{"formula": "tetragonal CdIn2Se4 (cadmium indium selenide)", "sg": "I-42m", "case": "(1 0 1) facet, film thickness 10.4 Å", "xc": "GGA-PBEsol", "mean distance to the nearest neighbour [Å]": 2.541, "distance between the film's outermost nuclei [Å]": 9.448, "shortest distance between two atoms [Å]": 2.467}
{"formula": "CaSi (calcium monosilicide)", "case": "(001) film, thickness ≈ 8 Å, Sr substituted for the outermost Ca", "xc": "WC", "density of states within about 0.2 eV of the Fermi level [states/eV per atom]": 0.482}
{"formula": "Hf2NbN3", "sg": "Immm", "xc": "SevenNet-0 (machine-learned potential)", "volume [Å³ per atom]": 11.6}
{"formula": "tetragonal AlBN2", "sg": "P-4m2", "case": "Pb incorporated on the Al sublattice, on 1 of 8 sublattice sites", "xc": "PBE+D3", "remark": "doubtful: it includes the strain energy of another functional's geometry", "substitution energy [eV]": 9.11}